Calculated properties

Formula; Symmetry; Case; Theory; Remark; Result
orthorhombic KO2Cl; #63; Se replacing Cl, substitution level 1/8; r2SCAN+D3(BJ)-ATM; -; net spin moment of the cell 1 μB
trigonal ordered In0.5Ga0.5S0.25Se0.75; #156; neutral Ga vacancy (site 2 of 4), 48-atom supercell; HSE06+D3(BJ); doubtful; "net spin moment of the cell 0.500 μB; largest spin moment on one atom 0.043 μB"